DFT (PBEsol) predicts that pyrite-type RhO2 (111) (thickness t = 8.3 Å) has a mean density of states in a window of roughly ±0.2 eV centred on EF of 0.750 states/eV per atom.

vdW-DF3-opt1 predicts that the (10-10) surface of β-Nb2C (P-31m) (20.2 Å film) has a mean density of states in a window of roughly ±0.2 eV centred on EF of 0.537 states/eV per atom.

mTASK gives Hf5N4 (101) (I4/m) (thickness t = 11.5 Å) a mean density of states in a window of roughly ±0.2 eV centred on EF of 0.335 states/eV per atom.

DFT (PBEsol) gives Zn3Ir2Ti3 (P-62m) a mean density of states in a window of roughly ±0.2 eV centred on EF of 0.585 states/eV per atom, a GH of 61.55 GPa, a VRH-averaged elastic modulus E of 162.9 GPa, a second-order elastic constant C11 of 222.7 GPa, a second-order elastic constant C12 of 126.6 GPa and a second-order elastic constant C13 of 106.6 GPa.

DFT (r2SCAN) gives the (10-10) surface of Mg3ZrCu4 (R-3m) (3.8 Å film) a mean density of states in a window of roughly ±0.2 eV centred on EF of 0.670 states/eV per atom.

DFT (r2SCAN) gives a thin (110)-oriented layer of Al5CuRu4 (film thickness ~9 Å, {310}-oriented with respect to the parent cubic axes) a mean density of states in a window of roughly ±0.2 eV centred on EF of 0.599 states/eV per atom.

hybrid DFT (HSE06) predicts that Ga3NiY3Si2 (10-10) (P-62m) (thickness t = 5.9 Å) has a mean density of states in a window of roughly ±0.2 eV centred on EF of 0.237 states/eV per atom.

DFT (LDA) predicts that Al2V5 (100) (C2/m) (thickness t = 13.7 Å) has a mean density of states in a window of roughly ±0.2 eV centred on EF of 1.084 states/eV per atom.

r2SCAN+rVV10 predicts that the (100) surface of WVO4 (Pmn21) (4.2 Å film) has a mean density of states in a window of roughly ±0.2 eV centred on EF of 0.137 states/eV per atom, an electron spin polarization in an energy window around EF of 97.37 % and a largest on-site spin moment of 1.187 μB.

DFT (PBEsol) gives Cu4Pt3 (001) (I4/mmm) (thickness t = 12.1 Å) a mean density of states in a window of roughly ±0.2 eV centred on EF of 0.673 states/eV per atom.

hybrid DFT (HSE06) predicts that the (001) surface of Au6Sn2Bi (C2/c) (7.0 Å film) has a mean density of states in a window of roughly ±0.2 eV centred on EF of 0.264 states/eV per atom.

rVV10 gives a freestanding sheet of NbZrHfS6 (P312) (1L) a mean density of states in a window of roughly ±0.2 eV centred on EF of 0.544 states/eV per atom.

DFT (r2SCAN) gives BiSn3Au6 (010) (Cmc2_1) (thickness t = 10.8 Å) (remark: doubtful) a mean density of states in a window of roughly ±0.2 eV centred on EF of 0.292 states/eV per atom.

DFT (LDA) gives the (001) surface of VP4 (C2/c) (8.1 Å film) a mean density of states in a window of roughly ±0.2 eV centred on EF of 0.599 states/eV per atom.

DFT (r2SCAN) gives Ag3Ti4 (110) (I4/mmm) (thickness t = 8.1 Å) a mean density of states in a window of roughly ±0.2 eV centred on EF of 1.260 states/eV per atom.

DFT (r2SCAN) gives AuV8 (101) (I4/mmm) (thickness t = 8.7 Å) a mean density of states in a window of roughly ±0.2 eV centred on EF of 1.323 states/eV per atom.